vapor-phase HI addition to MoO2Cl2 producing MoO(OH)Cl2I
functional: ωB97M-V//ωB97X-D3(BJ)
remark: not checked against measurements
activation enthalpy at 298 K relative to the separated reactants on the singlet surface: 68.6 kJ/mol

gas-phase reaction Ta(NEt2)5 → TaH(NEt2)4 + EtN=CHMe
functional: r²SCAN-D4//PBE0-D3(BJ)
remark: not checked against measurements
Δ‡H at 298 K (one step): 153.6 kJ/mol